At the DFT-HSE06 level, C4H4N6O2 [P2_1/c, No. 14] shows a calculated E_gap of 2.74 eV.

At the DFT-HSE06 level, Na3PTe4 [I-43m, No. 217] shows a calculated E_gap of 0.33 eV.

According to DFT-HSE06, Li3Ce2NpS6 [C2/m, No. 12] has a calculated E_gap of 2.00 eV.

At the DFT-HSE06 level, In10IrS10 [Pbam, No. 55] shows a calculated E_gap of 0.00 eV.